Simulation summary

a-InGaZnO (In:Ga:Zn = 2:3:1), In atom (bonded to 5 O and 1 H; to 6 O without the defect; 2.16 Å from the defect) at interstitial H (charge -1; as H on metal; nearest metals Ga at 1.7 Å, In at 2.2 Å, Ga at 2.8 Å, Zn at 2.9 Å and In at 3.0 Å) by LAK on r²SCAN geometries (remark: such values missed their lab check, which had only other elements; a learned potential made the glass; usually not the lowest form at this charge; includes a lasting rearrangement of the glass) → C_Q(¹¹⁵In) 105 MHz
an O dangling bond (backed by three Hf) near the interface of amorphous HfO2 on monolayer MoS2, 1.8 Å into the amorphous HfO2 from interface 1, total charge 0, reaction: O-H → bare O + H on a nearby anion by r²SCAN+rVV10 (remark: one path at one site in one model; only H's modes are counted; not checked against measurements) → zero-point energy of the transition state minus that of the reactant state, with hydrogen -0.140 eV, zero-point energy correction to the forward activation energy, with deuterium -0.099 eV, zero-point vibrational energy correction to the reverse activation barrier, ordinary hydrogen (¹H) -0.131 eV, ΔE_ZPE,rev (D) -0.092 eV, ZPE correction to ΔE_rxn with ordinary hydrogen (protium) -0.009 eV, ZPE(final state) − ZPE(initial state), D isotope -0.007 eV
protonolysis reaction Ta(NH2)Br4(g) + NH3(g) → Ta(NH2)2Br3(g) + HBr(g) by ωB97X-D3(BJ) → reacting Ta-Br bond length in reactant 1 2.47 angstrom, MBO(Ta–Br) for the reacting bond in the first reactant 1.08, Ta Hirshfeld charge (first reactant) 0.55 e, length of the reacting H–N bond in the second reactant 1.01 angstrom, Mayer bond order (MBO) of the reactive H–N bond in the second reactant 1.00
Mo(110), with half a layer of O in threefold hollows (2×1), band of the C-H stretch of CH3 bonded to N (the lower in wavenumber of 2 such; one mode per cell) at the reacting site after the step SiMe3(NMe2) → SiMe3* + NMe2*, 1.1 nm² cell by r²SCAN+rVV10 (remark: not checked against measurements; the product may have lower forms) → IR intensity per cell with the field normal to the surface 4.5 km/mol
SiO2/4H-SiC(1-100) stack, Si atom (bonded to 3 C at 1.94 to 1.96 Å; 0.0 Å from the defect's centre; 0.2 Å into the 4H-SiC from the interface) at a Si dangling bond (backed by three C) (charge -1; 0.2 Å into the 4H-SiC from the interface) in a stack by HSE06 (remark: one small model of the interface) → ground-state Si partial charge from intrinsic atomic orbitals 0.33 e
tetragonal ZrO2 (P42/nmc, No. 137), tetragonal structure, in tension along [110], other stresses relaxed by r2SCAN (remark: past the first instability in r2SCAN) → E_strain at tensile strain ε = 50% 2315.1 meV atom⁻¹, E_strain at tensile strain ε = 52.5% 2489.8 meV atom⁻¹, E_strain at tensile strain ε = 55% 2659.2 meV atom⁻¹
OH-covered a-SiO2 with 4.1 OH sites per nm², reaction O-H* + O-PO(OMe)2* → (O)2PO(OMe)* + MeOH (later ligand exchange; following O-H* + PO(OMe)3 → O-PO(OMe)2* + MeOH; the grafted P is bonded to one O of the surface), 1.45 nm² cell by r²SCAN+rVV10 (remark: one patch of a glass that a learned potential made) → lower limit for the imaginary reaction-coordinate frequency of the activated complex 808 cm-1
amorphous HfO2 on amorphous SiO2, O atom (bonded to 1 H at 0.97 Å and 3 Hf at 2.27 to 2.39 Å; bonded to the added H; 2.3 Å into the amorphous HfO2 from the interface) at an O vacancy with added 2 H (charge +4; 0.3 Å into the amorphous HfO2 from the interface) in a stack by r²SCAN ΔSCF on HSE06 geometries (remark: atoms' shifts narrowly missed their lab check; one small model of the interface; includes a wider rearrangement of the stack; an unsure alignment; the passivant doesn't stay bonded at the defect) → ΔBE(O 1s) vs. the interior mean of defect-free amorphous HfO2 2.88 eV
gaseous Hf(GeH3)Cl3, name: trichloro(germyl)hafnium by G0W0@ωB97X-D3(BJ)//ωB97X-D3(BJ) (remark: not checked against measurements) → electron binding energy of occupied level 1, numbered downward from the highest with degenerate levels taken together 9.8 eV, electron binding energy of occupied level 2, numbered downward from the highest with degenerate levels taken together 12.0 eV, electron binding energy of occupied level 3, numbered downward from the highest with degenerate levels taken together 12.3 eV, electron binding energy of occupied level 4, numbered downward from the highest with degenerate levels taken together 12.7 eV, electron binding energy of occupied level 5, numbered downward from the highest with degenerate levels taken together 13.0 eV, electron binding energy of occupied level 6, numbered downward from the highest with degenerate levels taken together 13.6 eV
H-terminated Ge(100)-(2×1) (one H per dimer atom), etch step (*Ge)Ge(OH)3 + HF(g) → *GeH + GeF(OH)3(g) (HF breaking the last Ge-Ge back bond; once the site has reacted with 2 H2O), 1.28 nm² cell by r²SCAN+rVV10 (remark: this method missed its lab check on barriers) → activation energy from the adsorbed state 1.87 eV, ΔE‡ measured from the separated reactants 1.24 eV
reaction Al(CH3CH(CH2)CH3)* → Al* + CH3CH(CH2)CH3* on Al/Cu-terminated θ-CuAl2(101) by RPBE//rev-vdW-DF2 → barrier height from the adsorbed reactant to the transition state 0.97 eV
polar orthorhombic HfO2 (Pca21, No. 29), carbon-silicon pair (C_O–Si_Hf), charge +1, spin 1/2, on the O site with 4 Hf at a mean 2.18 Å, about C1 symmetry, nucleus: O with 3 Hf at 2.02 to 2.14 Å, 3.14 Å from the atom with the most spin by DD-PBE0 on HSE06 geometries (remark: the electron may be partly the host's own) → Fermi contact hyperfine coupling a_iso of ¹⁷O -7.54 MHz, A_dip(¹⁷O) (A∥ = A_iso + 2A_dip) -3.14 MHz, quadrupolar coupling constant χ of oxygen-17 1.21 MHz, spin-up minus spin-down electron count in the atom's Voronoi cell 0.024 electrons